Simulation summary

1. orthorhombic SnGe8Pb3 (space group Pmm2), at 0.5 gigapascals: DFT-LDA density of states within about 0.4 eV of the Fermi energy 0.170 states/eV per atom
2. 4Hb-tantalum disulfide, (0001) in-plane biaxial strain of +1%: HSE06+D3(BJ) density of states within about 0.4 eV of the Fermi energy 0.417 states/eV per atom, E_strained − E_unstrained 3.070 meV per atom, average in-plane stress (σxx + σyy)/2 (tensile > 0) 2.715 GPa
3. orthorhombic Al5NAs4 (space group Imm2): GGA-PBEsol density of states within about 0.4 eV of the Fermi energy 0.037 states/eV per atom, highest Γ-point phonon frequency of the simulation cell 644.8 1/cm
4. SrZnNiSi2N (space group F222): DFT-LDA density of states within about 0.4 eV of the Fermi energy 0.333 states/eV per atom
5. monoclinic Si4Ge2SnC (space group Cm): GGA-PBEsol density of states within about 0.4 eV of the Fermi energy 0.205 states/eV per atom, highest Γ-point phonon frequency of the simulation cell 756.3 1/cm, ΔE_mix vs. Cm Si2GeSn and Cm Si2GeC 138.8 meV per atom
6. CrCo2In (space group I4/mmm): r²SCAN density of states within about 0.4 eV of the Fermi energy 1.050 states/eV per atom, spin polarization ratio near the Fermi energy 16.67 %, highest spin magnetic moment among all atomic sites 2.190 μB
7. La6AsP3Se2 (space group C2), +2.4% biaxial strain in the (100) plane: rev-vdW-DF2 density of states within about 0.4 eV of the Fermi energy 0.376 states/eV per atom
8. orthorhombic Sc6NiPd2Zn3 (space group Cmmm): HSE density of states within about 0.4 eV of the Fermi energy 0.506 states/eV per atom, ΔE_mix vs. P4/mmm Sc2NiZn and P4/mmm Sc2PdZn 6.219 meV per atom
9. rhombohedral manganese(II) oxide (space group R3m), lattice fixed to that of CoO: PBEsol+SOC density of states within about 0.4 eV of the Fermi energy 0.313 states/eV per atom, highest spin magnetic moment among all atomic sites 3.728 μB, largest absolute orbital contribution to an atom's magnetic moment 0.002 μB [experiment: unstrained MnO (Fm-3m): ordered moment 4.79 μB (for Mn)]
10. trigonal Ga6Sb5N (space group P31m): GGA-PBEsol density of states within about 0.4 eV of the Fermi energy 0.092 states/eV per atom, ΔE_mix vs. P63mc GaN and P63mc GaSb 114.0 meV per atom
11. SrPt4Ag (space group F-43m): r²SCAN+SOC density of states within about 0.4 eV of the Fermi energy 0.519 states/eV per atom
12. monoclinic CoPtCu10 (space group C2/m), at 6 gigapascals: PBEsol+SOC density of states within about 0.4 eV of the Fermi energy 0.563 states/eV per atom, highest spin magnetic moment among all atomic sites 1.303 μB, largest absolute orbital contribution to an atom's magnetic moment 0.124 μB